formula	space group	case	functional	remark	result
NiPd2Te2(010) slab	Ibam, #72	-	DFT-r2SCAN	-	ΔE_OH* (r2SCAN) 1.28 eV; ΔE_OOH* (r2SCAN) 4.56 eV; E_ads(OH) − E_ads(OOH) (r2SCAN) -3.281 eV
stannite copper cadmium tin selenide(001) slab	I-42m, #121	slab: large	DFT-r2SCAN	-	ΔE_OH* (r2SCAN) 1.22 eV; ΔE_OOH* (r2SCAN) 4.66 eV; E_ads(OH) − E_ads(OOH) (r2SCAN) -3.441 eV
barium gadolinium niobate(001) slab	I4/m, #87	slab: large	DFT-r2SCAN	-	ΔE_OH* (r2SCAN) 0.168 eV
Cu3SbSe4(102) slab	I-42m, #121	slab: large	DFT-r2SCAN	-	ΔE_OH* (r2SCAN) 0.50 eV; ΔE_OOH* (r2SCAN) 4.10 eV; E_ads(OH) − E_ads(OOH) (r2SCAN) -3.6 eV
Ho2Ni2Pb(010) slab	Cmmm, #65	-	DFT-r2SCAN	-	ΔE_OH* (r2SCAN) -2.05 eV; E_ads(Cl) from r2SCAN -2.75 eV; difference in adsorption energy (Cl minus OH) at the r2SCAN level -0.70 eV
Cu3SbTe4	I-42m	(112) surface	DFT-r2SCAN	-	ΔE_OH* (r2SCAN) 0.45 eV; ΔE_OOH* (r2SCAN) 3.88 eV; E_ads(OH) − E_ads(OOH) (r2SCAN) -3.431 eV
diplatinum silicide	I4/mmm, #139	-	DFT-r2SCAN	−1.52 eV on another face	ΔE_OH* (r2SCAN) -0.45 eV
Sc6Rh5(001) slab	I4/mmm, #139	slab: large	DFT-r2SCAN	-	ΔE_OH* (r2SCAN) -2.42 eV
K4CrO4(10-1) slab	P-1, #2	-	DFT-r2SCAN	-	ΔE_OH* (r2SCAN) -1.54 eV; ΔE_OOH* (r2SCAN) 1.62 eV; E_ads(OH) − E_ads(OOH) (r2SCAN) -3.157 eV
Ba2MgMoO6(111) slab	Fm-3m, #225	slab: large	DFT-r2SCAN	-	ΔE_OH* (r2SCAN) 0.421 eV
Rh7Te10(10-1) slab	P-1, #2	slab: large	DFT-r2SCAN	-	ΔE_OH* (r2SCAN) 0.84 eV; ΔE_OOH* (r2SCAN) 4.04 eV; E_ads(OH) − E_ads(OOH) (r2SCAN) -3.201 eV
Ti4N(201) slab	Cmmm, #65	-	DFT-r2SCAN	-	ΔE_OH* (r2SCAN) -3.25 eV; E_ads(Cl) from r2SCAN -3.24 eV; difference in adsorption energy (Cl minus OH) at the r2SCAN level 0.005 eV
Ti4N3(100) slab	Pm-3m, #221	-	DFT-r2SCAN	-	ΔE_OH* (r2SCAN) -2.19 eV; E_ads(Cl) from r2SCAN -2.82 eV; difference in adsorption energy (Cl minus OH) at the r2SCAN level -0.627 eV
Ac2Cu3	Cmcm	(010) surface	DFT-r2SCAN	-	ΔE_OH* (r2SCAN) -1.98 eV; E_ads(Cl) from r2SCAN -2.79 eV; difference in adsorption energy (Cl minus OH) at the r2SCAN level -0.815 eV